Within LDA, CaMgP2Te5Se (P1) (remark: doubtful: it includes the strain energy of another functional's geometry) is found to have an energy of mixing ΔE<sub>mix</sub> (reference states: CaMgP<sub>2</sub>Se<sub>6</sub> and CaMgP<sub>2</sub>Te<sub>6</sub>, both in space group R3) of 4.748 meV atom⁻¹.